Computed values

Cu₃HfSe₂S₂ in Cmm2 by optB88-vdW (remark: doubtful: it includes the strain energy of another functional's geometry) => energy of mixing from HfCu3S4 and HfCu3Se4 in the P-43m structure -5.806 meV/atom